Simulation summary

At the DFT-LDA level, the As<sub>Se</sub> defect (site 2 of 5) in ordered Cd<sub>0.875</sub>Zn<sub>0.125</sub>Se<sub>0.625</sub>Te<sub>0.375</sub> (Pm, #6) (1/10 substitution) (remark: doubtful) shows a total spin moment per cell of 0.333 μB and a maximum local spin moment of 0.160 μB. According to r2SCAN meta-GGA, the zirconium palladium antimonide ZrPd<sub>9</sub>Sb<sub>2</sub> (P4/mmm, #123) has a DOS near E<sub>F</sub> (about ±0.4 eV) of 0.440 states/eV per atom. According to HSE06 hybrid DFT, LaMnF5 (C2/c) (remark: not the ground state) has a unit cell dimension a of 9.516 Å, a unit cell dimension b of 6.988 Å and a unit-cell edge length c of 8.059 Å. According to r2SCAN meta-GGA, CoSnF6 (R-3) has a calculated width of the largest electronic gap close to E<sub>F</sub> of 1.930 eV and a calculated highest occupied to lowest unoccupied eigenvalue gap of 1.930 eV. According to HSE06 hybrid DFT, Cs<sub>4</sub>Au<sub>2</sub>HCl (P2/m, #10) has a calculated width of the largest electronic gap close to E<sub>F</sub> of 2.884 eV and a calculated highest occupied to lowest unoccupied eigenvalue gap of 2.884 eV. According to r²SCAN+SOC, a neutral Ge vacancy (6-fold site) in IrPtGe2 (P21/m) (32-atom cell, from the pure elements) (remark: doubtful: it includes the strain energy of another functional's geometry) has a defect formation enthalpy ΔH<sub>f</sub> of 2.73 eV. According to r²SCAN+SOC, the (110) surface of V4MoPt5 (P4/mmm) (7.6 Å film) has a calculated band gap of 0.00 eV. At the vdW-DF3-opt2 level, the (010) surface of Ca6SeTe5 (C2/m) (19.8 Å film) shows an ionisation energy of 4.63 eV. At the r2SCAN meta-GGA level, Se substituting for Te (next to 4 Cd) in MgCd5S4Te2 (P3m1) (1 in 8) shows a unit cell dimension a of 4.296 Å, a unit-cell edge length c of 20.92 Å, an average bond length at the dopant site (4 nearest neighbors) of 2.645 Å and a volumetric strain based on volume per atom of -0.887 %. According to r2SCAN meta-GGA, VB (Pnma) has a formation energy of -0.91 eV per atom. Experiment gives VB (Cmcm) a formation enthalpy of -138.49 kJ/mol (298 K). According to GGA-PBEsol, the In<sub>Cu</sub><sup>0</sup> defect in copper indium chloride CuInCl<sub>4</sub> (I-4, #82) (supercell size: 30 atoms, reference: pure elements) has a defect formation enthalpy ΔH<sub>f</sub> of -0.03 eV. At the GGA-PBEsol level, a (101)-oriented slab of Co-In compound CoIn<sub>2</sub> (thickness ~8 Å, Fe replacing the outermost Co atoms) shows a DOS near E<sub>F</sub> (about ±0.2 eV) of 0.839 states/eV per atom, a spin polarization around the Fermi energy of -23.93 % and a maximum local spin moment of 1.906 μB. At the r²SCAN+rVV10 level, the Pb<sub>Li</sub> defect (site 1 of 2) in sodium lithium indium fluoride NaLi<sub>2</sub>InF<sub>6</sub> (R3, #146) (1/8 substitution) shows a substitution energy E<sub>sub</sub> of 5.30 eV. At the HSE06 hybrid DFT level, Ni substituting for Mn (3-fold site) in Mn3ZnC2 (P63/mmc) (1 in 24) (remark: doubtful: it includes the strain energy of another functional's geometry) shows a substitution energy E<sub>sub</sub> of 0.17 eV. According to HSE06 hybrid DFT, lithium hydroselenide (Cc, #9) has a unit cell dimension a of 5.869 Å, a unit cell dimension b of 5.869 Å and a unit-cell edge length c of 6.397 Å. At the r²SCAN+SOC level, the Vac<sub>C</sub><sup>0</sup> defect (next to 6 Hf) in Hf<sub>5</sub>ZrC<sub>3</sub>N<sub>3</sub> (Amm2, #38) (supercell size: 24 atoms, reference: pure elements) (remark: doubtful: it includes the strain energy of another functional's geometry) shows a defect formation enthalpy ΔH<sub>f</sub> of 2.15 eV. At the HSE06 hybrid DFT level, the (110) surface plane of Mg-Y-Sc-Al compound MgYScAl (F-43m, #216) (7.5 Å slab) shows a workfunction of 3.94 eV. According to r2SCAN meta-GGA, the (110) surface plane of Ta-W-Cr compound Ta<sub>4</sub>WCr (P4/mmm, #123) (6.7 Å slab) has a surface formation energy of 2.88 J m⁻². At the HISS level, the Sr-Mg-In compound Sr<sub>2</sub>MgIn<sub>2</sub> (P4/mbm, #127) shows a DOS near E<sub>F</sub> (about ±0.2 eV) of 0.550 states/eV per atom. According to HSE12, the In<sub>Ga</sub> defect in La-Pd-Ga compound LaPd<sub>2</sub>Ga (R-3m, #166) (1/8 substitution) has a DOS near E<sub>F</sub> (about ±0.4 eV) of 0.403 states/eV per atom. At the r2SCAN meta-GGA level, the (100) surface plane of lanthanum nickel bismuth arsenide LaNi<sub>2</sub>BiAs (P4/nmm, #129) (8.8 Å slab) (remark: doubtful: the cells may differ in a second way, such as a distortion that only some of them made, so their differences needn't come from the stated change) shows a workfunction of 3.95 eV. At the PET-OMat-S (machine-learned potential) level, the barium aluminum tin hydride BaAlSnH (P3m1, #156) shows a K<sub>0</sub> of 39 GPa. According to r2SCAN meta-GGA, a neutral Zn-on-Al antisite (13-fold site) in RhZn2Al6 (P31m) (27-atom cell, from the pure elements) has a defect formation enthalpy ΔH<sub>f</sub> of 0.23 eV. At the r2SCAN meta-GGA level, the sodium copper sulfide NaCu<sub>4</sub>S<sub>4</sub> (P-3m1, #164) shows a DOS near E<sub>F</sub> (about ±0.4 eV) of 0.257 states/eV per atom.